am-Ga$_{2}$O$_{3}$, Ga atom (neighbours O at 1.83, 1.85 and 1.93 Å; nearest metal Ga at 3.07 Å; 1.91 Å from the defect) with the most spin in its sphere at an O vacancy (charge +1; the missing O was bonded to 3 Ga; nearest metals Ga at 1.9 Å, Ga at 2.3 Å, Ga at 2.5 Å, Ga at 2.7 Å and Ga at 2.9 Å)
functional: HSE06 on r2SCAN geometries
remark: not checked against measurements; a learned potential made the glass; the structure isn't a minimum in HSE06; this method's Ga and In couplings were 30 to 70% too small in two measured radicals; the isotropic part lacks core polarization; this form is never the stable one in HSE06
isotropic ⁶⁹Ga hyperfine coupling: 2915 MHz
principal ⁶⁹Ga hyperfine value (smallest in size): 2844 MHz
principal ⁶⁹Ga hyperfine value (middle in size): 2845 MHz
principal ⁶⁹Ga hyperfine value (largest in size): 3056 MHz

amorphous Ga-Zn-O with Ga:Zn = 1:1, Ga atom (neighbours O at 1.78, 1.83, 1.84 and 1.87 Å; nearest metal Ga at 3.00 Å; 4.94 Å from the defect) at an O vacancy holding one H (charge 0; as H on metal; the missing O was bonded to 2 Ga and 2 Zn; nearest metals Zn at 1.9 Å, Ga at 2.1 Å, Ga at 2.1 Å, Zn at 2.3 Å and Zn at 3.2 Å)
functional: LAK on r2SCAN geometries
remark: not checked against measurements; a learned potential made the glass; the isotropic part lacks core polarization; this form is never the stable one in HSE06
isotropic ⁶⁹Ga hyperfine coupling: -37.5 MHz
principal ⁶⁹Ga hyperfine value (smallest in size): -36.3 MHz
principal ⁶⁹Ga hyperfine value (middle in size): -37.3 MHz
principal ⁶⁹Ga hyperfine value (largest in size): -38.9 MHz

amorphous In-Ga-Zn oxide (In:Ga:Zn = 2:1:2), Ga atom (neighbours O at 1.83, 1.88 and 1.89 Å; nearest metal Zn at 2.84 Å; 1.58 Å from the defect) with the most spin in its sphere at an O vacancy (charge +1; the missing O was bonded to 1 In and 2 Ga; nearest metals Ga at 1.6 Å, Ga at 2.0 Å, In at 2.5 Å, Zn at 3.4 Å and Zn at 3.5 Å)
functional: LAK on r2SCAN geometries
remark: not checked against measurements; a learned potential made the glass; the structure isn't a minimum in HSE06; it may ionize in a larger cell; the isotropic part lacks core polarization; this form is never the stable one in HSE06
isotropic ⁶⁹Ga hyperfine coupling: 2907 MHz
principal ⁶⁹Ga hyperfine value (smallest in size): 2822 MHz
principal ⁶⁹Ga hyperfine value (middle in size): 2823 MHz
principal ⁶⁹Ga hyperfine value (largest in size): 3077 MHz

reduced-density amorphous InGaZnO$_{4}$ (ρ = 5.53 g cm⁻³), Ga atom (neighbours O at 1.82, 1.86 and 1.88 Å; nearest metal In at 2.97 Å; 3.99 Å from the defect) with the most spin in its sphere at an O vacancy (charge +1; the missing O was bonded to 1 Ga and 2 Zn; nearest metals Ga at 1.8 Å, Zn at 1.9 Å, Zn at 2.2 Å, Zn at 3.2 Å and Zn at 3.5 Å)
functional: HSE06 on r2SCAN geometries
remark: not checked against measurements; a learned potential made the glass; this method's Ga and In couplings were 30 to 70% too small in two measured radicals; the isotropic part lacks core polarization; this form is never the stable one in HSE06
isotropic ⁶⁹Ga hyperfine coupling: 1679 MHz
principal ⁶⁹Ga hyperfine value (smallest in size): 1615 MHz
principal ⁶⁹Ga hyperfine value (middle in size): 1620 MHz
principal ⁶⁹Ga hyperfine value (largest in size): 1803 MHz

amorphous Ga-Zn-O with Ga:Zn = 2:1, Ga atom (neighbours O at 1.82, 1.82, 1.89 and 2.02 Å; nearest metal Zn at 2.84 Å; 4.64 Å from the defect) at an O vacancy holding one H (charge 0; as H on metal; the missing O was bonded to 2 Ga and 1 Zn; nearest metals Ga at 1.8 Å, Ga at 2.1 Å, Zn at 2.4 Å, Ga at 3.6 Å and Ga at 3.6 Å)
functional: LAK on r2SCAN geometries
remark: not checked against measurements; a learned potential made the glass; it may ionize in a larger cell; the isotropic part lacks core polarization; this form is never the stable one in HSE06
isotropic ⁶⁹Ga hyperfine coupling: 194 MHz
principal ⁶⁹Ga hyperfine value (smallest in size): 190 MHz
principal ⁶⁹Ga hyperfine value (middle in size): 190 MHz
principal ⁶⁹Ga hyperfine value (largest in size): 201 MHz

amorphous Ga-Zn-O with Ga:Zn = 5:1, Ga atom (neighbours O at 1.82, 1.83, 1.87 and 1.87 Å; nearest metal Ga at 3.05 Å; 4.28 Å from the defect) at an O vacancy holding one H (charge 0; as H on metal; the missing O was bonded to 3 Ga; nearest metals Ga at 1.7 Å, Ga at 2.2 Å, Ga at 2.3 Å, Zn at 3.2 Å and Ga at 3.5 Å)
functional: r2SCAN
remark: not checked against measurements; a learned potential made the glass; this method's Ga and In couplings were 30 to 70% too small in two measured radicals; the isotropic part lacks core polarization; this form is never the stable one in HSE06
isotropic ⁶⁹Ga hyperfine coupling: 90.9 MHz
principal ⁶⁹Ga hyperfine value (smallest in size): 88.3 MHz
principal ⁶⁹Ga hyperfine value (middle in size): 88.3 MHz
principal ⁶⁹Ga hyperfine value (largest in size): 96.0 MHz

amorphous oxide with a metal composition of In:Ga:Zn = 1:3:6, Ga atom (neighbours O at 1.90, 1.93, 1.97, 2.00 and 2.13 Å; H at 1.78 Å; nearest metal Ga at 2.75 Å; 1.78 Å from the defect) at interstitial H (charge 0; as H on metal; nearest metals Ga at 1.8 Å, Ga at 2.5 Å, Zn at 2.7 Å, Zn at 3.1 Å and Zn at 3.3 Å)
functional: r2SCAN
remark: a learned potential made the glass; this method's Ga and In couplings were 30 to 70% too small in two measured radicals; the isotropic part lacks core polarization; this form is never the stable one in HSE06
isotropic ⁶⁹Ga hyperfine coupling: -299 MHz
principal ⁶⁹Ga hyperfine value (smallest in size): -268 MHz
principal ⁶⁹Ga hyperfine value (middle in size): -313 MHz
principal ⁶⁹Ga hyperfine value (largest in size): -318 MHz

amorphous oxide with a metal composition of In:Ga:Zn = 1:3:2, Ga atom (neighbours O at 1.82, 1.84 and 1.86 Å; nearest metal Ga at 3.04 Å; 1.7 Å from the defect) at an O vacancy (charge +1; the missing O was bonded to 3 Ga; nearest metals Ga at 1.7 Å, Ga at 1.8 Å, Ga at 1.9 Å, Zn at 3.5 Å and Zn at 3.5 Å)
functional: HSE06 on r2SCAN geometries
remark: not checked against measurements; a learned potential made the glass; this method's Ga and In couplings were 30 to 70% too small in two measured radicals; the isotropic part lacks core polarization; this form is never the stable one in HSE06
isotropic ⁶⁹Ga hyperfine coupling: 566 MHz
principal ⁶⁹Ga hyperfine value (smallest in size): 528 MHz
principal ⁶⁹Ga hyperfine value (middle in size): 531 MHz
principal ⁶⁹Ga hyperfine value (largest in size): 638 MHz

amorphous oxide with a metal composition of In:Ga:Zn = 2:1:3, Ga atom (neighbours O at 1.81, 1.86, 2.09 and 2.10 Å; nearest metal Zn at 2.92 Å; 1.85 Å from the defect) with the most spin in its sphere at an O vacancy (charge +1; the missing O was bonded to 2 In, 1 Ga and 1 Zn; nearest metals Ga at 1.8 Å, In at 2.3 Å, In at 2.4 Å, Zn at 2.5 Å and Ga at 3.2 Å)
functional: LAK on r2SCAN geometries
remark: not checked against measurements; a learned potential made the glass; it may ionize in a larger cell; the isotropic part lacks core polarization; this form is never the stable one in HSE06
isotropic ⁶⁹Ga hyperfine coupling: 1089 MHz
principal ⁶⁹Ga hyperfine value (smallest in size): 1044 MHz
principal ⁶⁹Ga hyperfine value (middle in size): 1049 MHz
principal ⁶⁹Ga hyperfine value (largest in size): 1173 MHz

amorphous oxide with a metal composition of In:Ga:Zn = 1:1:2, Ga atom (neighbours O at 1.79, 1.82 and 1.84 Å; nearest metal Ga at 2.90 Å; 2.04 Å from the defect) at an O vacancy (charge +1; the missing O was bonded to 2 Ga and 1 Zn; nearest metals Ga at 1.6 Å, Ga at 2.0 Å, Zn at 2.3 Å, Zn at 3.5 Å and Ga at 3.6 Å)
functional: HSE06 on r2SCAN geometries
remark: not checked against measurements; a learned potential made the glass; this method's Ga and In couplings were 30 to 70% too small in two measured radicals; the isotropic part lacks core polarization; this form is never the stable one in HSE06
isotropic ⁶⁹Ga hyperfine coupling: 187 MHz
principal ⁶⁹Ga hyperfine value (smallest in size): 159 MHz
principal ⁶⁹Ga hyperfine value (middle in size): 160 MHz
principal ⁶⁹Ga hyperfine value (largest in size): 241 MHz

amorphous In-Ga oxide (In:Ga = 1:1), Ga atom (neighbours O at 1.81, 1.82 and 1.87 Å; nearest metal Ga at 3.12 Å; 1.87 Å from the defect) at an O vacancy (charge +1; the missing O was bonded to 1 In and 2 Ga; nearest metals Ga at 1.8 Å, Ga at 1.9 Å, In at 2.3 Å, In at 3.5 Å and Ga at 3.6 Å)
functional: LAK on r2SCAN geometries
remark: not checked against measurements; a learned potential made the glass; the isotropic part lacks core polarization; this form is never the stable one in HSE06
isotropic ⁶⁹Ga hyperfine coupling: 494 MHz
principal ⁶⁹Ga hyperfine value (smallest in size): 451 MHz
principal ⁶⁹Ga hyperfine value (middle in size): 457 MHz
principal ⁶⁹Ga hyperfine value (largest in size): 574 MHz

amorphous oxide with a metal composition of In:Ga:Zn = 3:1:1, Ga atom (neighbours O at 1.87, 1.91 and 1.96 Å; nearest metal Ga at 2.89 Å; 1.64 Å from the defect) with the most spin in its sphere at an O vacancy holding one H (charge 0; as H on metal; the missing O was bonded to 3 In and 1 Ga; nearest metals Ga at 1.6 Å, In at 2.3 Å, In at 2.5 Å, In at 3.6 Å and Ga at 3.8 Å)
functional: HSE06 on r2SCAN geometries
remark: not checked against measurements; a learned potential made the glass; it may ionize in a larger cell; this method's Ga and In couplings were 30 to 70% too small in two measured radicals; the isotropic part lacks core polarization; this form is never the stable one in HSE06
isotropic ⁶⁹Ga hyperfine coupling: 3646 MHz
principal ⁶⁹Ga hyperfine value (smallest in size): 3589 MHz
principal ⁶⁹Ga hyperfine value (middle in size): 3590 MHz
principal ⁶⁹Ga hyperfine value (largest in size): 3760 MHz